Computed values

Compound & Symmetry & Case & Functional & Result \\
\hline
ordered Sn0.25Ge0.75O2 & Immm, #71 & under uniaxial strain of +1.6% in the [010] direction & HSE06@PBE & theoretical smallest valence-to-conduction band gap at the same k-point 2.908 eV \\
Ni21In2P6 & Fm-3m, #225 & - & PBE & V/N 11.8 Å^3/atom \\